tetragonal Ru2 W1 Zn1 [P4/mmm] | PET-OMat-S (machine-learned potential) | E_form: -0.08 eV/atom
tetragonal Er2 La1 Tl1 [P4/mmm] | PBEsol (remark: doubtful) | E_form: -0.28 eV/atom
orthorhombic As4 Ga1 In4 P1 [Imm2] | r2SCAN+rVV10 | E_form: -0.36 eV/atom
orthorhombic Al4 Cd1 Y1 [Immm] | HSE06 (remark: doubtful: it includes the strain energy of another functional's geometry) | E_form: -0.23 eV/atom
tetragonal In1 Rh2 Si1 [P4/mmm] | optPBE-vdW | E_form: -0.51 eV/atom
cubic Cu4 In1 Sc1 [F-43m] | LDA | E_form: -0.32 eV/atom
orthorhombic Hf1 Ir2 Sc3 [Fmm2] | r2SCAN | E_form: -0.81 eV/atom
Mg2BN2Cl [C2/c] | HSE06 | E_form: -1.25 eV/atom
tetragonal Mo2 Nb1 Pt1 [P4/mmm] | PBEsol+SOC (remark: doubtful: it includes the strain energy of another functional's geometry) | E_form: -0.16 eV/atom
In2Al5As4Bi3 [R3m] | PET-MAD-S 1.6 (machine-learned potential) | E_form: -0.26 eV/atom
tetragonal C1 Hf3 N3 Nb1 [P4/mmm] | HSE06 | E_form: -1.50 eV/atom
rhombohedral Br6 Pb1 Sr1 Tl2 [R3] | PBEsol | E_form: -1.33 eV/atom
monoclinic Cu1 Nb4 [C2/m] | HSE06 | E_form: 0.13 eV/atom
hexagonal In1 Ir1 Nb1 [P-62m] | SG4 | E_form: -0.30 eV/atom
orthorhombic Br1 Cl3 In2 Se1 [Fmm2] | MACE-MPA-0 (machine-learned potential) | E_form: -0.67 eV/atom
orthorhombic Al4 Pt1 Rh2 [Cmmm] | mBEEF | E_form: -1.14 eV/atom
tetragonal H1 Mg1 Na2 Sb1 [P4/mmm] | r2SCAN | E_form: -0.40 eV/atom
tetragonal In1 Pd1 Zr2 [P4/mmm] | N12 | E_form: -0.47 eV/atom
Zr2Te4SeS [Pm] | SCAN+rVV10 | E_form: -0.95 eV/atom
CuAgHgSiTe4 [I-4] | r2SCAN | E_form: -0.14 eV/atom
La2Rh4CuNiB2 [I4/mmm] | SevenNet-l3i5 (machine-learned potential) | E_form: -0.56 eV/atom
tetragonal Ag1 Ga2 Li1 S4 [I-4] | PET-MAD-S 1.6 (machine-learned potential) | E_form: -0.94 eV/atom
cubic In1 Mg1 Zn1 [F-43m] | PET-OMat-S (machine-learned potential) | E_form: -0.06 eV/atom
Be2Nb [P6/mmm] | LDA | E_form: -0.16 eV/atom; vs lab value: Be2Nb (Fd-3m): formation enthalpy -14.6 kcal/mol (298 K)